formula & space group & system & theory & result & expt. \\
\hline
Al3GaAs4 & P-43m & +4.5% biaxial strain in the (111) plane, other dimensions held & hybrid DFT (HSE06) & calculated smallest direct gap 1.237 eV & unstrained Ga0.25Al0.75As (alloy, F-43m): smallest direct gap = 2.42 eV (300 K, Schottky barrier photoresponse) \\
Fe$_{4}$CoNi$_{3}$ & I4/mmm, No. 139 & - & DFT (PBE) & calculated band gap 0.00 eV & - \\